{"compound": "tetragonal La2PoTe", "space_group": "P4/mmm, tetragonal", "method": "PET-MAD-S 1.6 (machine-learned potential)", "mixing enthalpy with respect to Fm-3m LaPo and Fm-3m LaTe [meV per atom]": 18.08}